Computed values

- polar orthorhombic (Pca21) Hf0.5Zr0.5O2 with Al on 3.12% of the cation sites and F on 1.56% of the anion sites, stress-free, one quasi-random Zr16Hf15AlO63F cell, uniform polarization reversal through the tetragonal structure: r2SCAN+rVV10 mean travel of the anions relative to the cations 0.542 Å, effective charge of an anion over its travel -1.92 e
- isolated neutral Zn–Cd diatomic system, lowest electronic state found, spin-unrestricted: scalar-relativistic r2SCAN net number of unpaired spins (1.4 Å apart) 2, net number of unpaired spins (1.5 Å apart) 0.00, net number of unpaired spins (1.6 Å apart) 0.00, net number of unpaired spins (1.8 Å apart) 0.00, net number of unpaired spins (2 Å apart) 0.00, net number of unpaired spins (2.2 Å apart) 0.00
- α-quartz O2Si (No. 154), Ga at the Si position next to C at the O position, charge -1, spin 1, about C1 symmetry, nucleus: C with 1 Si at 1.77 Å and 1 Ga at 1.89 Å, part of the defect and with the most spin: r2SCAN on HSE06 geometries net spin on the atom (in its Voronoi cell) 1.706 electrons
- elementary step AlH3Br* → AlH3* + Br* on the Al-terminated (110) surface of γ-TiAl: rev-vdW-DF2 (remark: this method puts whole depositions too far uphill; a bond is so stretched that an adsorbate may be little more than its pieces) reaction energy (each species adsorbed separately) 0.54 eV
- Mo2N (No. 141), Cl randomly substituted for N, 3.1 per 100 lattice sites, or 9% of the N sites, atoms at rest, averaged over directions: LDA + Kubo-Greenwood on PBEsol geometries (remark: not checked against measurements; the perfect host distorts too; even the perfect host changes shape in PBEsol, so it may not keep this structure; not fully relaxed) residual resistivity 91.6 μΩ cm, residual resistivity per defect concentration 29 μΩ cm per % of sites
- InGaZnO4 (amorphous, quench rate = 270 K/ps), O atom (bonded to 1 In and 2 Ga; 3.19 Å from the defect) at an O vacancy (charge 0; the missing O was bonded to 1 In, 1 Ga and 2 Zn; nearest metals In at 1.6 Å, Zn at 1.8 Å, Ga at 2.3 Å, Zn at 2.8 Å and Ga at 3.4 Å): r²SCAN (remark: not checked against measurements; a learned potential made the glass; with the core hole its sign may differ) initial-state O 1s binding-energy shift (relative to its element's mean in the defect-free film) -0.12 eV, initial-state O 1s binding-energy shift (relative to the same atom without the defect) -0.13 eV
- Sc2Os5B4 (Pbam), r2SCAN structure, axes c < a < b: HSE06 + Boltzmann transport with a constant mean free path (remark: not checked against measurements; its Fermi surface is small, so slight doping could change this greatly) transverse orbital magnetoresistance Δρ/ρ (averaged over three axes, with field times mean free path at 100 T nm) 1.6 %, transverse orbital magnetoresistance Δρ/ρ (averaged over three axes, with field times mean free path at 1000 T nm) 84 %, longitudinal orbital magnetoresistance Δρ/ρ (averaged over three axes, with field times mean free path at 100 T nm) 0.77 %, longitudinal orbital magnetoresistance Δρ/ρ (averaged over three axes, with field times mean free path at 1000 T nm) 16 %
- bare Cu(111) slab, reaction Ru(dmbd)(CO)3 → Ru(CO)3* + dmbd* (Ru(dmbd)(CO)3 = tricarbonyl(2,3-dimethylbutadiene)ruthenium) at a full inhibitor layer of butylphosphonic acid (bound by BuPO3H2 → PC4H10O3* + ½ H2; 5.4 per nm²), 1.48 nm² cell: rev-vdW-DF2//r2SCAN+rVV10 (remark: not checked against measurements; a surface atom is drawn up, over an unknown barrier; its electronic state is in doubt; the top may be a constrained point on the way into the layer) transition-state energy (relative to the separated reactants) 3.22 eV
- H-covered Si(110), neutral Sb atom on Si's site, 1.25 nm² cell: r2SCAN+rVV10 Hirshfeld charge of the Sb atom (in the top atomic layer) 0.22 e, Hirshfeld charge of the Sb atom (in the second atomic layer) 0.14 e, Hirshfeld charge of the Sb atom (in the third atomic layer) 0.14 e, Hirshfeld charge of the Sb atom (in the fourth atomic layer) 0.14 e, Hirshfeld charge of the Sb atom (in the sixth atomic layer) 0.14 e, Hirshfeld charge of the Sb atom (in the top atomic layer, without that site's H) 0.07 e
- electron-induced dipolar dissociation of gaseous TaBr5 into Br⁻ and TaBr4⁺: CCSD(T)//ωB97X-D3(BJ) (remark: not checked against measurements) thermochemical threshold energy at 0 K 6.40 eV
- aqueous [Ni(H2PO4)(H2O)5]⁺, octahedral, triplet, ligand bound by 1 phosphoryl O, protonated at phosphoryl O ×2; ligand, in any protonation state: phosphate: ωB97M-V/SMD//B3LYP-D4 with no outer waters Wiberg bond order from Ni to the ligand's phosphoryl O 0.19, lowest Wiberg bond order from Ni to water 0.16, highest Wiberg bond order from Ni to water 0.17
- Mn substituting for Al at the Σ5 (310)[001] symmetric tilt grain boundary in CsCl-type NiAl, one solute atom per 0.78 nm²: RPBE (remark: not checked against measurements) Rice-Wang change in the work of separation per solute atom (negative if embrittling) (solute at its most stable site on either fracture surface) -0.12 eV
- amorphous gallium zinc oxide (Ga:Zn = 1:1 in atomic ratio) with interstitial hydrogen, charge -1, as a hydroxyl whose O is bonded to Zn at 1.99 Å, Zn at 2.03 Å, Zn at 2.10 Å, with the next O 1.6 Å from H: r²SCAN (remark: a learned potential made the glass; this method's wavenumbers just missed their lab check) harmonic O-H stretch wavenumber 2872 cm-1, O-H bond length 1.007 Å, Bader charge of H 0.62 e
- Sn substituted at the Ta position in non-crystalline TaC, mean over sites: PBEsol on r2SCAN geometries (remark: not checked against measurements; a learned potential made the glass; some hops don't start from their lowest state; sites were chosen for an easy hop of the host's atom) binding energy to a neighbouring Ta vacancy (positive if they attract) 0.90 eV
- gas-phase reaction LiCp → Li + Cp: CCSD(T)//PBE0-D3(BJ) (remark: not checked against measurements) bond dissociation enthalpy at 298 K 360.4 kJ/mol
- non-crystalline Si2N2O, reaction Si-O + H2O → Si-OH + H-O of one molecule with one Si-O bond, at one 1.63 Å bond picked for a low transition state, with the attacked Si bonded to 3 O and 1 N, and the leaving O to 2 Si at an angle of 120° to the bond: transition-state theory on r2SCAN+rVV10 (remark: not checked against measurements; a learned potential made the glass; the attacked bond doesn't fully break; no tunnelling or back reaction) log10 of the prefactor in s⁻¹ (including the zero-point term, 25 °C) 14.7, log10 of the rate constant in s⁻¹ (once the molecule is beside the bond, 400 °C) 9.6, log10 of the rate per bond in s⁻¹ (in equilibrium with the gas at 1 bar, 400 °C) 6.0, log10 of the prefactor in s⁻¹ (including the zero-point term, 400 °C) 13.7, log10 of the rate constant in s⁻¹ (once the molecule is beside the bond, 900 °C) 11.0, log10 of the rate per bond in s⁻¹ (in equilibrium with the gas at 1 bar, 900 °C) 5.7